First-principles data

compound, symmetry, functional, result
hexagonal Sn₂CaP₂, P6₃/mmc, r2SCAN+rVV10, formation energy from the elements -0.55 eV/atom
monoclinic CdAg₂SiSe₂S₂, C2, r²SCAN, bulk modulus B_0 56 GPa
IrIn5, Pmma, "r2SCAN, with independent particles", Im(ñ) of the film at 248 nm 2.59; Re(ñ) of the film at 248 nm 1.10
La3IrSn, Pnma, r²SCAN, crystal density 7.80 g/cm³; decomposition energy (negative if stable) -16 meV atom⁻¹; cohesive energy 5.28 eV/atom; density of states at the Fermi level 0.67 per eV per atom